Calculated properties

Calculations on one Cl2 molecule in amorphous porous organosilicate (SiCOH) with a 2:3 molar ratio of methyl groups to silicon (Si<sub>27</sub>C<sub>18</sub>O<sub>45</sub>H<sub>54</sub> structural model) (static geometry at the minimum-energy site of one simulation cell, centre 2.83 Å from the closest atom of the guest-free glass, closest contact Cl···O = 2.86 Å) with r2SCAN+rVV10 (remark: the glass is a bond-switching model; for the intact gas, which may also react with the glass) yield a harmonic wavenumber of the guest with the glass held still (highest mode) of 520 cm-1, a harmonic wavenumber of the guest with the glass held still (2nd highest mode) of 90 cm-1, a harmonic wavenumber of the guest with the glass held still (3rd highest mode) of 80 cm-1, a harmonic wavenumber of the guest with the glass held still (4th highest mode) of 50 cm-1, a harmonic wavenumber of the guest with the glass held still (5th highest mode) of 50 cm-1 and a harmonic wavenumber of the guest with the glass held still (6th highest mode) of 30 cm-1.
Calculations on MoF<sub>6</sub>* dissociation to MoF<sub>5</sub>* + F* on Zn/Mo(110) with 14.3 Zn atoms/nm² (in-plane cell area 1.12 nm²) with harmonic transition-state theory on rev-vdW-DF2 (remark: this method missed its lab check on clean surfaces' barriers; DFT didn't follow the whole path; may be too fast, as any rise to the separated fragments isn't counted) yield a log10 of the forward rate constant in s⁻¹ (200 °C) of 3.0, a log10 of the forward rate constant in s⁻¹ (300 °C) of 4.6, a log10 of the forward rate constant in s⁻¹ (400 °C) of 5.6 and a log10 of the reaction probability per collision from the gas (300 °C) of 0.0.
With HSE06 on r2SCAN+rVV10 geometries, we obtain for a substrate-free ZrO<sub>2</sub> film with a thickness of 8 cation layers, cut parallel to the (001) plane of the polar Pca21 crystal (polar axis ∥ c, H<sub>2</sub>O adsorbed on both sides (2 per side per 27 Å² cell), the positive side losing 1 H⁺ per cell to the negative side) (remark: not checked against measurements; rough, as the bare film leaves this phase) an energy change from the bare film (per cell, taking up H2O, negative if favorable) of -4.781 eV.
Calculations on an In atom (bonded to 5 O; 3.66 Å from the defect) at interstitial H (charge +1; as a hydroxyl; nearest metals Zn at 2.3 Å, Ga at 2.4 Å, Zn at 2.4 Å, In at 2.6 Å and Zn at 2.7 Å) in a-InGaZnO<sub>4</sub> cooled at a rate of 3 × 10¹² K/s with DFT-r2SCAN (remark: not checked against measurements; a learned potential made the glass; without the cell's charged background, about 0.2 eV higher per unit of positive charge; with the core hole its sign may differ) yield an initial-state In 1s binding-energy shift (relative to its element's mean in the defect-free film) of 0.44 eV and an initial-state In 1s binding-energy shift (relative to the same atom without the defect) of -0.02 eV.
With DFT (LDA), we obtain for wz-AlN with a cation-site Lu concentration of 33.3% (fully relaxed, single Al<sub>32</sub>Lu<sub>16</sub>N<sub>48</sub> SQS) (remark: the same calculation in HSE06 missed its lab check) a calculated band gap (counting any defect levels) of 3.10 eV.
Calculations on one Pd atom on free-standing nanoporous graphene with a pore made by removing one carbon hexagon, its 6 rim atoms replaced by N with RPBE on r2SCAN+rVV10 geometries (remark: the same calculation in r2SCAN+rVV10 missed its lab check) yield a binding energy (at its deepest site, against the free atom, positive if bound) of 2.58 eV and an energy relative to an adatom on the pristine sheet (at its deepest site) of -1.93 eV.
With r2SCAN+rVV10, we obtain for Fe adatom on a free-standing 1H-WS<sub>2</sub> monolayer with a nearest-neighbour S divacancy in the top layer (adsorbed state for incidence from below) a Bader charge of Fe of 0.77 e, a Hirshfeld moment of Fe of 2.75 μB, a net spin moment of 2 μB, a shortest Fe-S distance of 2.19 Å and a shortest Fe-W distance of 2.61 Å.
Calculations on the band of the N-H stretch of hydrogen-bonded NH2 bonded to Hf and Si (one mode per cell) at the reacting site after the step N-HfCl3* + NH3 → N-HfCl2(NH2)* + HCl (earlier: HfCl4 binds at N-H and loses Cl as HCl) on β-Si3N4(0001) with 6.0 NH2 and 6.0 NH per nm² (1.5 nm² cell) with r2SCAN+rVV10 (remark: the product may have lower forms) yield a mean length of the stretching bonds of 1.034 Å, a Cartesian force constant between the bond's two atoms (along the bond) of 33.2 eV/Å² and a hydrogen-bond length from H to N of 2.00 Å.
With transition-state theory on HSE06-D3(BJ)//r2SCAN+rVV10, we obtain for the etch step (*O)3Ge(OH) + HCl(g) → (*O)3GeCl + H2O(g) (HCl replacing OH; Ge in place of the reacting Si atom) on (101)-oriented α-cristobalite SiO<sub>2</sub> with 4.9 single surface silanol groups per square nanometer (simulation cell of 1.63 nm²) (remark: r2SCAN+rVV10 missed its lab check on barriers) a log10 of the rate of crossing the barrier in s⁻¹ (from the gas at 1 Torr, per free site, 25 °C) of -2.2, a log10 of the rate of crossing the barrier in s⁻¹ (from the gas at 1 Torr, per free site, 250 °C) of -0.4, a log10 of the rate of crossing the barrier in s⁻¹ (from the gas at 1 Torr, per free site, 600 °C) of 0.6, a log10 of the rate constant of crossing the barrier in s⁻¹ (from the adsorbed state, 25 °C) of 1.6, a log10 of the rate constant of crossing the barrier in s⁻¹ (from the adsorbed state, 250 °C) of 6.1 and a log10 of the rate constant of crossing the barrier in s⁻¹ (from the adsorbed state, 600 °C) of 8.5.
Calculations on an additional Cl atom in a-Ta<sub>2</sub>N (in one cell, at the highest saddle of the easiest endless path, with nearby atoms Ta 2.37, Ta 2.37, Ta 2.37, Ta 2.38, Ta 2.63, Ta 2.78 Å away, without zero-point energy) with RPBE on rescaled r2SCAN geometries (remark: not checked against measurements; a cell of the glass isn't fully settled; for H in metallic glasses such barriers are mostly above the measured ones; a learned potential made the glass) yield an activation energy of permeation (per atom, from Cl2 gas) of 3.11 eV and an activation energy of diffusion of 3.43 eV.
With r2SCAN+rVV10, we obtain for the polar Pca2₁ phase of Hf<sub>0.5</sub>Zr<sub>0.5</sub>O<sub>2</sub> with 3.12 cat.% Sr and compensating vacancies on 1.56% of O sites ((001) film, 0% biaxial strain, Zr<sub>16</sub>Hf<sub>15</sub>SrO<sub>63</sub> SQS cell, single domain, axis 1 = long axis, axis 3 ∥ P (fluorite reference)) a clamped-ion piezoelectric constant e33 of 0.59 C/m², an internal-strain part of the piezoelectric constant e33 of -2.08 C/m² and a clamped-ion elastic constant C33 of 426 GPa.
Calculations on antipolar orthorhombic (Pbca) ZrO2 with Ba on 3.12% of the cation sites and compensating vacancies on 1.56% of the O sites (clamped to the polar phase's (111) plane at +3% biaxial strain, in its own lowest orientation, one quasi-random Zr31BaO63 cell) with HSE06 on r2SCAN+rVV10 geometries (remark: not checked against measurements) yield a calculated band gap (counting any defect levels) of 5.18 eV.